Computed values

Compound & Space group & Functional & net magnetization [μB per atom] \\
\hline
Lu3BO6 & Cmc21, No. 36 & HSE06 & 0.00 \\
PdSbAs & P213, No. 198 & r2SCAN+rVV10 & 0.00 \\